Calculated properties

[harmonic transition-state theory on rev-vdW-DF2] the reaction CHCHCHC* → CCHCHC* + H* on Co(0001) (remark: this method missed its lab check on barriers): log10(k_f/s⁻¹) at 200 °C = 9.9, log10(k_f/s⁻¹) at 300 °C = 10.5, log10(k_f/s⁻¹) at 400 °C = 11.0, base-10 logarithm of the per-site reverse rate constant in s⁻¹ at 300 °C and unit coverages = 9.1